r²SCAN gives double perovskite Sr2CaTeO6 a rms displacement at 298 K (Sr, a) of 0.086 Å, a rms displacement at 298 K (Sr, b) of 0.088 Å, a rms displacement at 298 K (Sr, c) of 0.086 Å, a rms displacement at 298 K (Ca, a) of 0.070 Å, a rms displacement at 298 K (Ca, b) of 0.070 Å and a rms displacement at 298 K (Ca, c) of 0.071 Å.
r²SCAN gives Ir1 Ni8 (space group I4/mmm) a rms displacement at 298 K (Ni, c) of 0.065 Å, a rms displacement at 298 K (Ni, perpendicular to c) of 0.065 Å, a rms displacement at 298 K (Ir, c) of 0.055 Å and a rms displacement at 298 K (Ir, perpendicular to c) of 0.057 Å.
r2SCAN+U predicts that K2Li3FeO4 (space group P21/c) has a rms displacement at 298 K (K, a) of 0.124 Å, a rms displacement at 298 K (K, b) of 0.114 Å, a rms displacement at 298 K (K, c) of 0.117 Å, a rms displacement at 298 K (Li, a) of 0.106 Å, a rms displacement at 298 K (Li, b) of 0.112 Å and a rms displacement at 298 K (Li, c) of 0.106 Å.
r2SCAN+U gives Co2 O6 Sb1 Zn1 (space group P1) a rms displacement at 298 K (Sb, a) of 0.058 Å, a rms displacement at 298 K (Sb, b) of 0.057 Å, a rms displacement at 298 K (Sb, c) of 0.063 Å, a rms displacement at 298 K (O, a) of 0.075 Å, a rms displacement at 298 K (O, b) of 0.074 Å and a rms displacement at 298 K (O, c) of 0.080 Å.
r²SCAN gives Co1 Ga1 Hf1 (space group P-62m) a rms displacement at 298 K (Hf, c) of 0.061 Å, a rms displacement at 298 K (Hf, perpendicular to c) of 0.070 Å, a rms displacement at 298 K (Co, c) of 0.074 Å, a rms displacement at 298 K (Co, perpendicular to c) of 0.066 Å, a rms displacement at 298 K (Ga, c) of 0.080 Å and a rms displacement at 298 K (Ga, perpendicular to c) of 0.069 Å.
r²SCAN predicts that Cs2HPO4·2H2O (space group P21/c) has a rms displacement at 298 K (P, a) of 0.133 Å, a rms displacement at 298 K (P, b) of 0.126 Å, a rms displacement at 298 K (P, c) of 0.136 Å, a rms displacement at 298 K (O, a) of 0.166 Å, a rms displacement at 298 K (O, b) of 0.165 Å and a rms displacement at 298 K (O, c) of 0.182 Å.
r2SCAN+U+rVV10 predicts that Co1 O4 Te1 (space group P2/m) has a rms displacement at 298 K (Co, a) of 0.134 Å, a rms displacement at 298 K (Co, b) of 0.064 Å, a rms displacement at 298 K (Co, c) of 0.068 Å, a rms displacement at 298 K (Te, a) of 0.102 Å, a rms displacement at 298 K (Te, b) of 0.051 Å and a rms displacement at 298 K (Te, c) of 0.059 Å.
r2SCAN+rVV10 gives Ge1 Te6 Ti1 (space group C2/m) a rms displacement at 298 K (Ti, a) of 0.106 Å, a rms displacement at 298 K (Ti, b) of 0.090 Å, a rms displacement at 298 K (Ti, c) of 0.100 Å, a rms displacement at 298 K (Ge, a) of 0.130 Å, a rms displacement at 298 K (Ge, b) of 0.105 Å and a rms displacement at 298 K (Ge, c) of 0.104 Å.